Relaxed structures from a DFT study of Ru(dmpd)2 adsorbed on Ru(10-15) precovered with 1.2 dmpd per nm²

They can include metastable forms and reference structures, such as a clean host or a free molecule. Learned potentials proposed many of the starting structures, and made any amorphous part.

A slab (C28H44Ru101), relaxed in rev-vdW-DF2 with the first 50 atoms held:
173
Lattice="14.2115 0 0 -6.4626 11.9131 0 0 0 25" pbc="T T F"
Ru 7.378 0.919 6
Ru 6.086 3.301 6
Ru 4.793 5.684 6
Ru 3.501 8.067 6
Ru 2.208 10.449 6
Ru 0.273 0.148 6.134
Ru -1.02 2.53 6.134
Ru -2.312 4.913 6.134
Ru -3.605 7.296 6.134
Ru -4.897 9.678 6.134
Ru 4.793 1.058 6.803
Ru 3.501 3.441 6.803
Ru 2.208 5.824 6.803
Ru 0.916 8.206 6.803
Ru -0.377 10.589 6.803
Ru 11.899 0.287 6.937
Ru 10.607 2.67 6.937
Ru 9.314 5.053 6.937
Ru 8.022 7.435 6.937
Ru 6.729 9.818 6.937
Ru 2.208 1.198 7.607
Ru 0.916 3.581 7.607
Ru -0.377 5.963 7.607
Ru -1.669 8.346 7.607
Ru -2.962 10.729 7.607
Ru 9.314 0.427 7.741
Ru 8.022 2.81 7.741
Ru 6.729 5.192 7.741
Ru 5.437 7.575 7.741
Ru 4.144 9.957 7.741
Ru -0.377 1.338 8.411
Ru -1.669 3.72 8.411
Ru -2.962 6.103 8.411
Ru -4.254 8.485 8.411
Ru -5.547 10.868 8.411
Ru 6.729 0.567 8.544
Ru 5.437 2.949 8.544
Ru 4.144 5.332 8.544
Ru 2.852 7.714 8.544
Ru 1.559 10.097 8.544
Ru 11.25 1.477 9.214
Ru 9.957 3.86 9.214
Ru 8.665 6.242 9.214
Ru 7.372 8.625 9.214
Ru 6.08 11.008 9.214
Ru 4.144 0.706 9.348
Ru 2.852 3.089 9.348
Ru 1.559 5.471 9.348
Ru 0.267 7.854 9.348
Ru -1.026 10.237 9.348
Ru 8.667 1.621 10.012
Ru 7.379 4.011 10.018
Ru 6.08 6.386 10.007
Ru 4.796 8.77 10.015
Ru 3.497 11.153 10.02
Ru 1.566 0.853 10.132
Ru 0.268 3.231 10.123
Ru -1.017 5.616 10.129
Ru -2.312 7.992 10.135
Ru -3.6 10.377 10.13
Ru 6.074 1.765 10.774
Ru 4.788 4.136 10.774
Ru 3.505 6.519 10.777
Ru 2.193 8.906 10.798
Ru 0.895 11.283 10.79
Ru 13.175 0.985 10.948
Ru 11.899 3.339 10.943
Ru 10.594 5.74 10.915
Ru 9.301 8.121 10.927
Ru 8.008 10.506 10.92
Ru 3.474 1.901 11.645
Ru 2.169 4.265 11.626
Ru 0.893 6.649 11.604
Ru -1.698 11.418 11.613
Ru 10.57 1.113 11.723
Ru 9.281 3.494 11.722
Ru 7.988 5.883 11.737
Ru 6.707 8.258 11.725
Ru -0.393 9.039 11.688
Ru 5.403 10.652 11.694
Ru 0.91 2.022 12.327
Ru -0.431 4.421 12.331
Ru -1.702 6.771 12.35
Ru -4.293 11.588 12.308
Ru 7.994 1.257 12.445
Ru -2.977 9.152 12.406
Ru 6.707 3.641 12.456
Ru 5.411 5.987 12.465
Ru 4.139 8.365 12.484
Ru 2.785 10.82 12.459
Ru 11.275 4.592 13.08
Ru 9.924 6.928 13.149
Ru 8.635 9.332 13.104
Ru 7.4 11.699 13.137
Ru 12.62 2.249 13.185
Ru 2.897 6.177 13.214
Ru 5.476 1.44 13.303
Ru 4.12 3.842 13.329
Ru 1.6 8.666 13.315
Ru 0.276 10.955 13.283
H -3.794 9.602 14.21
H 0.901 6.325 14.351
Ru -0.952 8.351 14.417
H 4.382 8.362 14.643
C -2.718 9.827 14.589
H -2.571 10.908 14.63
C 3.313 8.014 14.699
H 3.749 10.731 14.764
C 10.316 5.604 14.856
C 7.517 10.304 14.906
H 11.322 5.116 15.044
H 6.562 9.781 15.033
C 12.762 0.471 15.09
H 7.5 3.516 15.088
C 0.161 6.6 15.12
H 5.44 11.709 15.06
C 6.088 0.4 15.169
H 8.245 1.924 15.236
C -0.923 2.932 15.2
H 2.343 3.392 15.247
C 3.091 4.192 15.242
H 9.477 4.985 15.2
H 3.309 7.044 15.239
C 10.3 7.009 15.247
C 2.448 9.065 15.247
C 6.108 1.846 15.315
C 12.379 1.845 15.321
C 4.812 2.473 15.32
H 0.156 2.793 15.254
H 8.379 9.716 15.283
C 7.568 11.719 15.255
H 10.273 1.403 15.352
H 0.593 11.82 15.389
H 1.369 1.326 15.534
H 3.963 1.788 15.452
C 4.471 3.875 15.478
H -0.416 5.741 15.474
C 7.411 2.544 15.598
H -1.256 3.903 15.567
H 2.694 5.138 15.623
H 6.311 5.071 15.561
C 3.132 10.362 15.608
H -1.229 11.787 15.598
C -2.618 7.646 15.673
H 10.656 3.078 15.812
H 8.178 7.065 15.787
C 1.13 8.845 15.767
C -2.418 9.07 15.78
C 10.995 2.037 15.888
H 2.42 11.155 15.873
H -4.594 11.579 15.866
C 1.029 0.371 15.956
C 5.38 4.903 16.116
C 0.37 7.647 16.062
H 4.863 5.871 16.18
C 9.157 7.359 16.198
H 9.133 8.432 16.435
H 0.785 9.702 16.363
H -2.23 7.097 16.544
H 3.807 10.207 16.471
H 7.545 2.707 16.685
H 0.818 0.529 17.029
H 10.981 1.746 16.956
H 5.642 4.595 17.144
C -2.184 9.771 17.099
H -1.291 10.415 17.108
H 9.301 6.823 17.158
H -3.049 10.421 17.321
C 0.061 7.427 17.526
H -0.793 6.76 17.704
H -2.103 9.052 17.922
H 0.945 6.932 17.968
H -0.087 8.365 18.076

A slab (C28H44Ru101), relaxed in rev-vdW-DF2 with the first 50 atoms held:
173
Lattice="14.2115 0 0 -6.4626 11.9131 0 0 0 25" pbc="T T F"
Ru 7.378 0.919 6
Ru 6.086 3.301 6
Ru 4.793 5.684 6
Ru 3.501 8.067 6
Ru 2.208 10.449 6
Ru 0.273 0.148 6.134
Ru -1.02 2.53 6.134
Ru -2.312 4.913 6.134
Ru -3.605 7.296 6.134
Ru -4.897 9.678 6.134
Ru 4.793 1.058 6.803
Ru 3.501 3.441 6.803
Ru 2.208 5.824 6.803
Ru 0.916 8.206 6.803
Ru -0.377 10.589 6.803
Ru 11.899 0.287 6.937
Ru 10.607 2.67 6.937
Ru 9.314 5.053 6.937
Ru 8.022 7.435 6.937
Ru 6.729 9.818 6.937
Ru 2.208 1.198 7.607
Ru 0.916 3.581 7.607
Ru -0.377 5.963 7.607
Ru -1.669 8.346 7.607
Ru -2.962 10.729 7.607
Ru 9.314 0.427 7.741
Ru 8.022 2.81 7.741
Ru 6.729 5.192 7.741
Ru 5.437 7.575 7.741
Ru 4.144 9.957 7.741
Ru -0.377 1.338 8.411
Ru -1.669 3.72 8.411
Ru -2.962 6.103 8.411
Ru -4.254 8.485 8.411
Ru -5.547 10.868 8.411
Ru 6.729 0.567 8.544
Ru 5.437 2.949 8.544
Ru 4.144 5.332 8.544
Ru 2.852 7.714 8.544
Ru 1.559 10.097 8.544
Ru 11.25 1.477 9.214
Ru 9.957 3.86 9.214
Ru 8.665 6.242 9.214
Ru 7.372 8.625 9.214
Ru 6.08 11.008 9.214
Ru 4.144 0.706 9.348
Ru 2.852 3.089 9.348
Ru 1.559 5.471 9.348
Ru 0.267 7.854 9.348
Ru -1.026 10.237 9.348
Ru 8.673 1.623 10.009
Ru 7.38 4.006 10.021
Ru 6.087 6.384 10.013
Ru 4.788 8.766 10.007
Ru 3.508 11.147 10.025
Ru 1.561 0.844 10.125
Ru 0.273 3.232 10.124
Ru -1.026 5.614 10.123
Ru -2.312 7.992 10.136
Ru -3.614 10.38 10.132
Ru 6.073 1.754 10.787
Ru 4.792 4.14 10.764
Ru 3.493 6.534 10.771
Ru 2.201 8.892 10.798
Ru 0.897 11.279 10.784
Ru 13.171 0.981 10.934
Ru 11.879 3.363 10.925
Ru 9.306 8.115 10.921
Ru 7.989 10.524 10.927
Ru 10.594 5.75 10.956
Ru 3.46 1.879 11.624
Ru 2.174 4.274 11.621
Ru 0.898 6.612 11.605
Ru -0.402 9.033 11.64
Ru -1.721 11.442 11.626
Ru 10.581 1.119 11.701
Ru 9.297 3.512 11.718
Ru 7.992 5.884 11.725
Ru 6.697 8.255 11.743
Ru 5.413 10.645 11.722
Ru 0.883 2.031 12.322
Ru -0.425 4.404 12.32
Ru -4.301 11.581 12.319
Ru 7.992 1.284 12.444
Ru -1.696 6.746 12.375
Ru -3.002 9.204 12.406
Ru 6.692 3.628 12.457
Ru 5.382 6.006 12.466
Ru 4.159 8.387 12.474
Ru 2.796 10.826 12.5
Ru 12.561 2.191 13.119
Ru 11.331 4.587 13.149
Ru 8.52 9.267 13.106
Ru 9.976 6.978 13.178
Ru 0.321 10.935 13.222
Ru 7.429 11.776 13.177
Ru 5.499 1.395 13.305
Ru 4.144 3.739 13.252
Ru 2.935 6.117 13.336
Ru 1.494 8.521 13.375
H 3.121 7.864 13.924
H -3.812 9.992 13.946
Ru -1.022 8.724 14.212
H 0.318 6.151 14.495
H 2.949 11.066 14.47
C 0.467 7.229 14.647
C -2.844 9.79 14.618
H 10.059 1.193 14.725
C 1.837 10.906 14.719
H 9.312 2.765 15.017
H 7.145 6.457 15.024
H -2.575 10.779 14.999
H 1.955 2.867 15.08
H 4.754 11.472 15.054
C 0.205 0.38 15.221
C 12.732 2.18 15.25
C 11.449 2.823 15.172
H 8.581 5.428 15.187
C -3.786 7.496 15.24
C 8.981 7.591 15.165
C 8.299 8.878 15.177
C 13.036 0.754 15.268
H 0.943 1.184 15.271
C 6.3 1.855 15.281
C 10.132 2.102 15.331
H 7.093 2.611 15.251
C 4.702 3.745 15.328
C 11.377 4.264 15.272
C 1.697 9.542 15.292
H 3.081 1.131 15.405
C 4.946 2.307 15.391
C 3.444 4.439 15.371
C 3.451 5.883 15.423
H 7.232 8.823 15.427
H 1.622 11.767 15.38
H -0.639 2.837 15.51
H 5.592 4.372 15.468
H 1.293 4.451 15.484
C 8.133 6.38 15.508
C -2.936 8.692 15.524
H -1.927 4.772 15.626
C 2.126 3.764 15.688
H 10.458 4.646 15.728
H 4.407 6.367 15.656
H -3.42 6.599 15.749
H 3.827 9.208 15.666
H 8.82 9.674 15.722
C 5.589 11.624 15.747
H 6.571 0.951 15.83
H -5.96 11.389 15.753
C 0.106 7.791 15.902
C 0.373 9.201 15.897
H 6.091 10.654 15.858
C 3.963 1.337 16.025
H 2.603 6.33 15.951
H 4.469 0.38 16.214
C 2.864 9.152 16.198
H 9.978 1.831 16.393
H 7.982 6.345 16.605
H 2.753 8.144 16.616
H -0.017 9.838 16.707
H 5.17 11.912 16.728
H 2.087 3.476 16.754
H -1.216 6.32 16.825
H 3.613 1.726 16.996
C -2.83 9.004 17.004
C -0.362 6.967 17.07
H 2.905 9.859 17.052
H -2.055 9.751 17.228
H -3.798 9.421 17.338
H 0.467 6.307 17.379
H -2.65 8.106 17.608
H -0.621 7.587 17.937

A slab (C28H44Ru101), relaxed in rev-vdW-DF2 with the first 50 atoms held:
173
Lattice="14.2115 0 0 -6.4626 11.9131 0 0 0 25" pbc="T T F"
Ru 7.378 0.919 6
Ru 6.086 3.301 6
Ru 4.793 5.684 6
Ru 3.501 8.067 6
Ru 2.208 10.449 6
Ru 0.273 0.148 6.134
Ru -1.02 2.53 6.134
Ru -2.312 4.913 6.134
Ru -3.605 7.296 6.134
Ru -4.897 9.678 6.134
Ru 4.793 1.058 6.803
Ru 3.501 3.441 6.803
Ru 2.208 5.824 6.803
Ru 0.916 8.206 6.803
Ru -0.377 10.589 6.803
Ru 11.899 0.287 6.937
Ru 10.607 2.67 6.937
Ru 9.314 5.053 6.937
Ru 8.022 7.435 6.937
Ru 6.729 9.818 6.937
Ru 2.208 1.198 7.607
Ru 0.916 3.581 7.607
Ru -0.377 5.963 7.607
Ru -1.669 8.346 7.607
Ru -2.962 10.729 7.607
Ru 9.314 0.427 7.741
Ru 8.022 2.81 7.741
Ru 6.729 5.192 7.741
Ru 5.437 7.575 7.741
Ru 4.144 9.957 7.741
Ru -0.377 1.338 8.411
Ru -1.669 3.72 8.411
Ru -2.962 6.103 8.411
Ru -4.254 8.485 8.411
Ru -5.547 10.868 8.411
Ru 6.729 0.567 8.544
Ru 5.437 2.949 8.544
Ru 4.144 5.332 8.544
Ru 2.852 7.714 8.544
Ru 1.559 10.097 8.544
Ru 11.25 1.477 9.214
Ru 9.957 3.86 9.214
Ru 8.665 6.242 9.214
Ru 7.372 8.625 9.214
Ru 6.08 11.008 9.214
Ru 4.144 0.706 9.348
Ru 2.852 3.089 9.348
Ru 1.559 5.471 9.348
Ru 0.267 7.854 9.348
Ru -1.026 10.237 9.348
Ru 8.664 1.618 10.012
Ru 7.376 4.012 10.018
Ru 6.083 6.389 10.011
Ru 4.799 8.773 10.018
Ru 3.498 11.149 10.022
Ru 1.57 0.85 10.142
Ru 0.268 3.227 10.124
Ru -1.017 5.613 10.125
Ru -2.315 7.979 10.096
Ru -3.585 10.368 10.146
Ru 6.077 1.77 10.772
Ru 4.79 4.139 10.773
Ru 3.498 6.522 10.781
Ru 2.18 8.905 10.802
Ru 0.896 11.28 10.79
Ru 11.896 3.342 10.935
Ru 10.593 5.734 10.896
Ru 9.322 8.119 10.915
Ru 7.991 10.537 10.94
Ru 13.179 0.985 10.959
Ru 3.477 1.905 11.635
Ru 2.169 4.277 11.622
Ru 0.888 6.641 11.609
Ru -1.68 11.422 11.609
Ru 10.559 1.116 11.716
Ru 9.276 3.489 11.721
Ru 7.987 5.879 11.744
Ru -0.397 9.039 11.697
Ru 5.407 10.646 11.716
Ru 6.705 8.263 11.763
Ru 0.907 2.057 12.325
Ru -0.432 4.415 12.329
Ru -1.729 6.784 12.334
Ru -4.269 11.565 12.321
Ru 4.144 8.396 12.442
Ru 7.991 1.265 12.453
Ru 6.709 3.643 12.462
Ru 5.39 6 12.477
Ru -2.984 9.179 12.484
Ru 2.784 10.803 12.47
Ru 11.287 4.606 13.067
Ru 9.915 6.897 13.129
Ru 8.677 9.305 13.051
Ru 12.567 2.252 13.171
Ru 2.906 6.207 13.232
Ru 7.458 11.738 13.178
Ru 5.465 1.443 13.292
Ru 4.096 3.846 13.324
Ru 1.581 8.628 13.32
Ru 0.275 10.953 13.278
Ru -1.04 8.405 14.325
C -3.563 9.903 14.385
H -3.495 11.016 14.449
H 0.678 6.368 14.492
H -4.663 9.677 14.698
H 4.862 11.875 14.717
C 12.268 0.487 14.881
C 10.348 5.636 14.872
H 9.918 1.783 14.982
C 2.902 7.792 15.017
H 5.731 9.698 15.049
C 5.938 0.306 15.125
H 2.175 3.244 15.063
H 11.375 5.214 15.055
H 3.986 7.965 15.086
H 3.736 10.386 15.07
C 12.048 1.874 15.231
C 2.905 4.056 15.154
H 9.535 4.988 15.221
C -0.102 6.64 15.214
C 10.23 7.047 15.207
C 6.891 11.516 15.23
C 0.487 0.059 15.258
H 3.778 1.668 15.305
C 4.633 2.36 15.294
C -1.141 2.861 15.259
H 7.377 3.365 15.288
C 2.126 8.992 15.345
H 0.743 1.104 15.413
C 5.925 1.736 15.376
H -0.087 2.634 15.4
C -2.711 9.281 15.443
H -1.411 11.648 15.391
H 0.42 11.716 15.412
C 4.266 3.75 15.487
H 2.462 4.981 15.529
H -0.728 5.794 15.512
H 8.04 1.765 15.638
H -1.418 3.844 15.643
H 2.594 6.901 15.588
C -2.765 7.85 15.564
H 7.389 9.445 15.599
H -5.229 11.283 15.648
C 10.65 2.168 15.709
C 6.529 10.122 15.676
C 7.184 2.424 15.826
H 10.471 3.24 15.849
H 6.11 4.89 15.807
H 8.116 6.941 15.753
C 2.899 10.219 15.761
H 2.282 11.129 15.76
C 0.778 8.876 15.867
C 9.06 7.358 16.136
C 5.106 4.764 16.229
H 4.615 5.746 16.2
C 0.044 7.684 16.17
H 8.93 8.438 16.288
H -2.406 7.498 16.537
H 0.485 9.743 16.478
H -2.862 11.141 16.588
H 10.477 1.663 16.678
C -2.54 10.098 16.726
H 6.188 10.133 16.729
H 3.316 10.086 16.779
H 7.149 2.642 16.909
H 9.255 6.916 17.133
H -1.512 10.126 17.111
H 5.212 4.47 17.289
H -3.177 9.672 17.522
C -0.421 7.495 17.594
H -1.133 6.665 17.703
H -0.849 8.4 18.047
H 0.47 7.229 18.191

A slab (C28H44Ru101), relaxed in rev-vdW-DF2 with the first 50 atoms held:
173
Lattice="14.2115 0 0 -6.4626 11.9131 0 0 0 25" pbc="T T F"
Ru 7.378 0.919 6
Ru 6.086 3.301 6
Ru 4.793 5.684 6
Ru 3.501 8.067 6
Ru 2.208 10.449 6
Ru 0.273 0.148 6.134
Ru -1.02 2.53 6.134
Ru -2.312 4.913 6.134
Ru -3.605 7.296 6.134
Ru -4.897 9.678 6.134
Ru 4.793 1.058 6.803
Ru 3.501 3.441 6.803
Ru 2.208 5.824 6.803
Ru 0.916 8.206 6.803
Ru -0.377 10.589 6.803
Ru 11.899 0.287 6.937
Ru 10.607 2.67 6.937
Ru 9.314 5.053 6.937
Ru 8.022 7.435 6.937
Ru 6.729 9.818 6.937
Ru 2.208 1.198 7.607
Ru 0.916 3.581 7.607
Ru -0.377 5.963 7.607
Ru -1.669 8.346 7.607
Ru -2.962 10.729 7.607
Ru 9.314 0.427 7.741
Ru 8.022 2.81 7.741
Ru 6.729 5.192 7.741
Ru 5.437 7.575 7.741
Ru 4.144 9.957 7.741
Ru -0.377 1.338 8.411
Ru -1.669 3.72 8.411
Ru -2.962 6.103 8.411
Ru -4.254 8.485 8.411
Ru -5.547 10.868 8.411
Ru 6.729 0.567 8.544
Ru 5.437 2.949 8.544
Ru 4.144 5.332 8.544
Ru 2.852 7.714 8.544
Ru 1.559 10.097 8.544
Ru 11.25 1.477 9.214
Ru 9.957 3.86 9.214
Ru 8.665 6.242 9.214
Ru 7.372 8.625 9.214
Ru 6.08 11.008 9.214
Ru 4.144 0.706 9.348
Ru 2.852 3.089 9.348
Ru 1.559 5.471 9.348
Ru 0.267 7.854 9.348
Ru -1.026 10.237 9.348
Ru 8.667 1.62 10.017
Ru 7.382 4.008 10.027
Ru 6.085 6.386 10.006
Ru 4.789 8.773 10.001
Ru 3.507 11.148 10.034
Ru 1.571 0.847 10.126
Ru 0.267 3.231 10.115
Ru -1.03 5.61 10.115
Ru -2.309 7.992 10.138
Ru -3.613 10.379 10.13
Ru 6.072 1.766 10.77
Ru 4.779 4.13 10.794
Ru 3.5 6.536 10.783
Ru 2.191 8.9 10.798
Ru 0.892 11.283 10.796
Ru 13.172 0.979 10.938
Ru 11.873 3.362 10.925
Ru 9.308 8.116 10.923
Ru 7.989 10.522 10.928
Ru 10.591 5.747 10.952
Ru 3.486 1.871 11.639
Ru 2.168 4.257 11.621
Ru 0.88 6.614 11.596
Ru -0.401 9.037 11.644
Ru -1.73 11.437 11.616
Ru 10.573 1.116 11.707
Ru 9.298 3.509 11.721
Ru 8.001 5.891 11.715
Ru 6.701 8.264 11.739
Ru 5.415 10.656 11.722
Ru 0.892 2.035 12.306
Ru -0.43 4.402 12.313
Ru -4.296 11.572 12.315
Ru -1.69 6.743 12.368
Ru -3 9.197 12.406
Ru 7.936 1.288 12.465
Ru 6.688 3.642 12.462
Ru 5.386 6.024 12.466
Ru 4.152 8.391 12.47
Ru 2.787 10.831 12.504
Ru 12.582 2.192 13.118
Ru 11.348 4.582 13.148
Ru 8.537 9.268 13.106
Ru 2.923 6.187 13.205
Ru 9.98 6.974 13.178
Ru 0.315 10.934 13.242
Ru 7.442 11.78 13.184
Ru 5.473 1.426 13.337
Ru 4.127 3.825 13.335
Ru 1.493 8.488 13.392
H 3.177 7.866 13.961
H -3.804 9.983 13.959
Ru -1.027 8.69 14.219
H 0.303 6.102 14.486
C 0.456 7.179 14.648
C -2.842 9.773 14.632
H 2.922 11.061 14.557
H 10.311 0.989 14.835
H 2.744 2.074 14.831
H 9.467 2.534 14.811
C 1.823 10.843 14.764
C 2.643 3.154 14.895
H 1.614 3.526 14.881
H 7.178 6.378 15.007
H -2.564 10.756 15.02
H 4.994 11.261 15.107
C 0.344 0.369 15.2
H 1.066 1.188 15.219
C 11.558 2.748 15.169
H 8.636 5.384 15.204
C -3.778 7.47 15.248
C 8.99 7.549 15.165
C 8.288 8.827 15.165
C 13.172 0.711 15.29
C 10.275 1.977 15.302
C 12.85 2.137 15.251
C 11.424 4.19 15.258
C 1.682 9.476 15.317
C 5.077 1.04 15.445
C 5.684 2.326 15.44
C 5.014 3.627 15.411
H 7.216 8.753 15.391
H 1.504 11.684 15.411
H 3.995 0.926 15.547
H -0.529 2.807 15.501
H 7.632 3.278 15.5
C 3.633 3.971 15.491
C 8.16 6.328 15.507
C -2.936 8.671 15.534
H -1.905 4.73 15.625
H 5.684 4.448 15.689
H 10.489 4.532 15.719
H 2.359 5.724 15.658
H -3.406 6.57 15.749
H 3.815 9.174 15.696
H 8.782 9.626 15.732
H -5.776 11.384 15.713
H 7.671 1.53 15.823
C 5.76 11.57 15.832
H 5.649 0.219 15.889
C 0.083 7.728 15.906
C 0.357 9.136 15.916
C 7.092 2.446 15.973
C 3.259 5.283 16.125
H 4.081 6.011 16.073
H 6.326 10.668 16.101
C 2.846 9.027 16.198
H 10.021 1.855 16.373
H 2.76 7.969 16.481
H 7.992 6.301 16.602
H 11.708 0.025 16.735
H -0.03 9.766 16.732
H -1.289 6.298 16.82
C -2.83 8.984 17.014
H 7.048 2.647 17.061
C -0.398 6.895 17.061
H 2.848 9.628 17.13
H 3.014 5.123 17.192
H -2.075 9.753 17.233
H 0.402 6.184 17.331
H -3.807 9.377 17.351
H -2.626 8.093 17.619
H -0.607 7.503 17.949

A slab (C28H44Ru101), relaxed in rev-vdW-DF2 with the first 50 atoms held:
173
Lattice="14.2115 0 0 -6.4626 11.9131 0 0 0 25" pbc="T T F"
Ru 7.378 0.919 6
Ru 6.086 3.301 6
Ru 4.793 5.684 6
Ru 3.501 8.067 6
Ru 2.208 10.449 6
Ru 0.273 0.148 6.134
Ru -1.02 2.53 6.134
Ru -2.312 4.913 6.134
Ru -3.605 7.296 6.134
Ru -4.897 9.678 6.134
Ru 4.793 1.058 6.803
Ru 3.501 3.441 6.803
Ru 2.208 5.824 6.803
Ru 0.916 8.206 6.803
Ru -0.377 10.589 6.803
Ru 11.899 0.287 6.937
Ru 10.607 2.67 6.937
Ru 9.314 5.053 6.937
Ru 8.022 7.435 6.937
Ru 6.729 9.818 6.937
Ru 2.208 1.198 7.607
Ru 0.916 3.581 7.607
Ru -0.377 5.963 7.607
Ru -1.669 8.346 7.607
Ru -2.962 10.729 7.607
Ru 9.314 0.427 7.741
Ru 8.022 2.81 7.741
Ru 6.729 5.192 7.741
Ru 5.437 7.575 7.741
Ru 4.144 9.957 7.741
Ru -0.377 1.338 8.411
Ru -1.669 3.72 8.411
Ru -2.962 6.103 8.411
Ru -4.254 8.485 8.411
Ru -5.547 10.868 8.411
Ru 6.729 0.567 8.544
Ru 5.437 2.949 8.544
Ru 4.144 5.332 8.544
Ru 2.852 7.714 8.544
Ru 1.559 10.097 8.544
Ru 11.25 1.477 9.214
Ru 9.957 3.86 9.214
Ru 8.665 6.242 9.214
Ru 7.372 8.625 9.214
Ru 6.08 11.008 9.214
Ru 4.144 0.706 9.348
Ru 2.852 3.089 9.348
Ru 1.559 5.471 9.348
Ru 0.267 7.854 9.348
Ru -1.026 10.237 9.348
Ru 8.675 1.622 10.01
Ru 7.382 4.007 10.02
Ru 6.089 6.387 10.01
Ru 4.79 8.767 10.02
Ru 3.508 11.148 10.027
Ru 1.56 0.847 10.122
Ru 0.274 3.234 10.124
Ru -1.025 5.614 10.123
Ru -2.311 7.994 10.136
Ru -3.614 10.382 10.129
Ru 6.076 1.755 10.786
Ru 4.794 4.14 10.764
Ru 3.494 6.529 10.767
Ru 2.197 8.889 10.794
Ru 0.896 11.277 10.784
Ru 13.168 0.98 10.936
Ru 11.878 3.364 10.924
Ru 9.307 8.115 10.923
Ru 7.988 10.524 10.926
Ru 10.595 5.753 10.962
Ru 3.461 1.88 11.623
Ru 2.172 4.271 11.626
Ru 0.9 6.617 11.596
Ru -0.402 9.032 11.642
Ru -1.718 11.441 11.621
Ru 10.582 1.126 11.701
Ru 9.3 3.511 11.719
Ru 7.992 5.887 11.729
Ru 6.705 8.258 11.739
Ru 5.413 10.648 11.727
Ru 0.884 2.038 12.32
Ru -0.425 4.41 12.319
Ru -4.301 11.585 12.314
Ru 7.991 1.282 12.445
Ru -1.69 6.761 12.373
Ru -2.998 9.211 12.397
Ru 6.701 3.628 12.454
Ru 5.394 6.022 12.457
Ru 4.117 8.372 12.473
Ru 2.791 10.79 12.505
Ru 12.564 2.199 13.12
Ru 8.52 9.278 13.106
Ru 4.154 3.739 13.247
Ru 11.329 4.595 13.153
Ru 9.988 6.996 13.189
Ru 0.319 10.941 13.226
Ru 7.429 11.783 13.174
Ru 5.498 1.389 13.3
Ru 2.946 6.122 13.299
Ru 1.537 8.541 13.344
H -3.849 10.044 13.906
Ru -1.032 8.771 14.255
H 2.992 11.103 14.428
H 1.524 7.108 14.494
C -2.867 9.861 14.572
H 10.041 1.315 14.709
H -0.016 6.166 14.661
C 1.876 10.945 14.691
C 0.336 7.199 14.775
H -2.603 10.862 14.926
H 7.176 6.462 15.025
H 9.336 2.877 15.127
C 0.228 0.439 15.192
H 0.963 1.248 15.219
C 12.76 2.242 15.244
C 11.48 2.896 15.184
H 1.966 3.031 15.225
H 8.633 5.465 15.206
C -3.781 7.572 15.246
C 8.984 7.636 15.167
C 8.274 8.909 15.174
C 1.74 9.572 15.25
H 4.699 11.635 15.205
C 13.058 0.815 15.259
C 6.287 1.823 15.285
H 7.117 2.538 15.256
C 4.774 3.784 15.303
C 11.428 4.337 15.285
C 3.55 4.54 15.349
H 3.041 1.247 15.404
C 10.158 2.186 15.366
C 4.955 2.338 15.387
H 5.695 4.37 15.407
C 3.629 5.99 15.353
H 7.206 8.828 15.416
H 1.685 11.801 15.367
H -0.603 2.896 15.487
H 4.627 6.425 15.491
C 8.162 6.41 15.515
C -2.955 8.791 15.513
H 1.41 4.671 15.565
H -1.867 4.837 15.625
H 3.865 9.13 15.554
H 8.768 9.717 15.724
H -5.923 11.461 15.74
H 6.51 0.906 15.836
C 2.216 3.951 15.766
H 10.52 4.732 15.752
H -3.398 6.689 15.768
H 6.083 10.697 15.765
C 5.625 11.694 15.784
C 0.417 9.28 15.896
C 3.928 1.418 16.026
H 2.878 6.474 15.983
C 0.028 7.908 15.986
C 2.927 9.177 16.131
H 4.389 0.44 16.224
H 10.047 1.855 16.416
H 8.005 6.381 16.612
H 2.776 8.212 16.631
H 0.074 9.973 16.683
H 11.817 0.018 16.831
H 2.218 3.729 16.849
H 3.052 9.939 16.927
H 3.593 1.829 16.993
H -1.337 6.536 16.99
C -2.889 9.173 16.981
C -0.484 7.197 17.205
H -2.075 9.879 17.2
H -3.838 9.671 17.253
H 0.331 6.557 17.586
H -2.796 8.299 17.637
H -0.756 7.888 18.01
